With HSE06 hybrid DFT, we obtain for AlGeSe [R-3m, no. 166] a volume of 26.1 Å³ per atom.
Calculations on monoclinic lithium metastannate with HSE06 hybrid DFT yield a volume of 9.9 Å³ per atom.
With r2SCAN meta-GGA, we obtain for Hf2GeSb3 [P-4m2, no. 115] a density of 9.89 g/cm³, an energy above competing phases of 6 meV/atom, a cohesive energy of 4.55 eV/atom and a states at Fermi level of 0.32 per eV per atom.
Calculations on D88 pentatitanium trisilicide with phonons alone in r2SCAN, at 300 K yield a mean free path of electrons at 300 K in r2SCAN, with any correction for spin-orbit coupling of 4.8 nm and a phonon-limited resistivity at 300 K of 46.14 μΩ cm. In the lab, Ti5Si3 (P63/mcm) shows a resistivity of 50 μΩ cm (D8_8).
Calculations on the (0001) facet of Ti2NCl2 [P-3m1, no. 164] with r2SCAN+rVV10 yield a surface energy of 0.16 J/m².
With r2SCAN meta-GGA, we obtain for Co12Ti2P7 [P-6, no. 174] a largest atomic moment of 1.22 μB, a magnetisation of 0.37 T, a size of the spin polarisation at Fermi level of 35 % and a lead of parallel spins over the best other order of 72 meV per magnetic atom.
With Ziman's formula (on r2SCAN's electron-phonon coupling, with PBEsol's spin-orbit correction), we obtain for PtTl2 [I4/mcm] a rise of the phonon-limited resistivity with temperature at 300 K in r2SCAN, with any correction for spin-orbit coupling of 0.336 % per K.
Calculations on X2-Sc2SiO5 [C2/c] with Boltzmann equation in r2SCAN yield a share of the lattice thermal conductivity that is tunnelling between modes at 300 K by the Boltzmann equation in r2SCAN of 24.14 %, a ratio of the best direction's lattice thermal conductivity to the worst's at 300 K by the Boltzmann equation in r2SCAN of 1.22, a lattice thermal conductivity in its worst direction at 300 K by the Boltzmann equation in r2SCAN of 3.29 W/(m K), a mean width of the phonons, as a share of their frequency, in r2SCAN at 300 K of 2.7 % and a mean lattice thermal conductivity in r2SCAN at 300 K of 3.57 W/(m K). When Sc2SiO5 (C2/c) is measured, the thermal conductivity is 7.5 W/(m K) (monoclinic C2/c, single crystal, 303 K, undoped).